First-principles data

Within LAK on r2SCAN geometries, ZnO:In (P6₃mc) with [In] = 5.9×10²⁰ cm⁻³ (1.39% of Zn sites) (regularly spaced neutral dopants, constrained to the pristine r2SCAN cell, no SO coupling) (remark: not checked against measurements) is found to have a calculated band gap of the undoped host of 1.463 eV.
Within LAK on r2SCAN geometries, heavily doped Si (Fd-3m) with As substituting for 1.56% of the host atoms (7.7×10²⁰ cm⁻³) (regularly spaced neutral dopants, constrained to the pristine r2SCAN cell, no SO coupling) (remark: not checked against measurements) is found to have a calculated band gap of the undoped host of 1.137 eV.
β-Ga2O3 (C2/m) with La on 4.17% of the Ga sites (1.6×10²¹ cm⁻³) (periodic array of neutral dopants, site beside 6 O, at the undoped r2SCAN lattice, site symmetry m, no spin-orbit coupling) was studied in DFT-r2SCAN (remark: not checked against measurements), where its calculated band gap of the undoped host equals 2.964 eV.
Within HSE06 on r2SCAN geometries, In-substituted Ge (Fd-3m, dopant site fraction 3.12%, dopant density 1.4×10²¹ cm⁻³) (neutral dopants in a periodic supercell, undoped r2SCAN lattice parameters, without SOC, CBM taken at L) (remark: not checked against measurements; the band edge that is followed isn't the host's outermost in this method) is found to have a calculated band gap of the undoped host of 0.733 eV.
Sb-doped InGaZnO₄ (R3m, 11.1% of Ga sites substituted, 1.4×10²¹ cm⁻³) (gallium and zinc occupying different crystal layers, neutral dopant superlattice, r2SCAN cell parameters of the undoped host, SOC excluded) was studied in DFT-r2SCAN (remark: not checked against measurements), where its calculated band gap of the undoped host equals 1.749 eV and its calculated gap between the doped cell's filled and empty bands (at the sampled k-points) equals 0.956 eV.
P42/mnm SnO₂ containing 8.6×10²⁰ Sb atoms/cm³ in place of 3.12% of the Sn atoms (regularly spaced neutral dopants, constrained to the pristine r2SCAN cell, no SO coupling) was studied in DFT-r2SCAN (remark: not checked against measurements), where its calculated band gap of the undoped host equals 1.787 eV.
heavily tellurium-doped 3C-SiC (F-43m) with 0.926% silicon-site substitution (4.5×10²⁰ cm⁻³) (regularly spaced neutral dopants, constrained to the pristine r2SCAN cell, no SO coupling) was studied in TASK on r2SCAN geometries (remark: not checked against measurements), where its calculated band gap of the undoped host equals 1.990 eV.
P42/mnm SnO₂ containing 5.7×10²⁰ Ge atoms/cm³ in place of 2.08% of the Sn atoms (regularly spaced neutral dopants, constrained to the pristine r2SCAN cell, no SO coupling) was studied in DFT-r2SCAN (remark: not checked against measurements), where its calculated band gap of the undoped host equals 1.787 eV and its calculated gap between the doped cell's filled and empty bands (at the sampled k-points) equals 1.717 eV.
Within TASK on r2SCAN geometries, SnO2 (P42/mnm) with Ce on 6.25% of the Sn sites (1.7×10²¹ cm⁻³) (periodic array of neutral dopants, at the undoped r2SCAN lattice, no spin-orbit coupling) (remark: not checked against measurements) is found to have a calculated band gap of the undoped host of 2.658 eV.
Within LAK on r2SCAN+rVV10 geometries, hexagonal 2H-WS₂ (P63/mmc) with W sites 2% occupied by V (3.7×10²⁰ dopants/cm³) (layered bulk, neutral dopants in a periodic supercell, undoped r2SCAN+rVV10 lattice parameters, without SOC) (remark: not checked against measurements) is found to have a calculated band gap of the undoped host of 1.193 eV.
Within DFT-r2SCAN, 3C-SiC (F-43m) with B on 3.7% of the Si sites (1.8×10²¹ cm⁻³) (periodic array of neutral dopants, at the undoped r2SCAN lattice, no spin-orbit coupling) (remark: not checked against measurements) is found to have a calculated band gap of the undoped host of 1.720 eV.
Within TASK on r2SCAN geometries, InAs (F-43m) with S on 3.12% of the As sites (5.6×10²⁰ cm⁻³) (periodic array of neutral dopants, at the undoped r2SCAN+rVV10 lattice, no spin-orbit coupling) (remark: not checked against measurements) is found to have a calculated band gap of the undoped host of 0.654 eV.
heavily fluorine-doped β-Ga₂O₃ (C2/m) with dopants occupying 5.56% of the oxygen sites (3.2×10²¹ atoms/cm³) (neutral dopant in a periodic supercell, site coordinated by 3 Ga (1 tetrahedral), undoped r2SCAN lattice parameters, C_s site symmetry, without SOC) was studied in DFT-r2SCAN (remark: not checked against measurements), where its calculated band gap of the undoped host equals 2.965 eV.
hexagonal SiC (4H, P6₃mc) containing 3.8×10²⁰ As atoms/cm³ in place of 0.781% of the Si atoms (uncharged dopants in a regular array, each on a quasi-cubic site next to 4 carbon atoms, r2SCAN lattice as before doping, 3m symmetry at the dopant, SOC ignored) was studied in LAK on r2SCAN geometries (remark: not checked against measurements), where its calculated band gap of the undoped host equals 3.008 eV.